{"formula": "YSc2S4", "sg": "No. 65", "case": "spin-orbit: if heavy", "xc": "r²SCAN", "ρ(300 K) for 8 nm × 8 nm wire (r2SCAN, SOC-corrected where applicable) [uOhm cm]": 46.6}
{"formula": "Mg3InN", "sg": "No. 221", "xc": "r²SCAN", "ρ(300 K) for 8 nm × 8 nm wire (r2SCAN, SOC-corrected where applicable) [uOhm cm]": 27.8, "τ_Drude (300 K, r2SCAN, SOC-corrected where applicable) [fs]": 16.3, "phonon-limited resistivity at 77 K from the Ziman formula (r2SCAN, including any spin-orbit correction) [uOhm cm]": 1.45, "unscreened plasma frequency (r2SCAN, spin-orbit corrected where applicable) [eV]": 5.01, "r2SCAN phonon-limited temperature coefficient of resistivity α at 300 K with any correction for spin-orbit coupling [% per K]": 0.397, "resistivity along the most resistive direction divided by that along the least resistive (r²SCAN, any spin-orbit correction included)": 1.00}
{"formula": "Sr3Ni4As4", "sg": "No. 12", "case": "spin-orbit: if heavy", "xc": "r²SCAN", "ρ(300 K) for 8 nm × 8 nm wire (r2SCAN, SOC-corrected where applicable) [uOhm cm]": 69.2}
{"formula": "Sc3AsS2", "sg": "P-3m1", "case": "spin-orbit: if heavy", "xc": "r²SCAN", "ρ(300 K) for 8 nm × 8 nm wire (r2SCAN, SOC-corrected where applicable) [uOhm cm]": 42.7}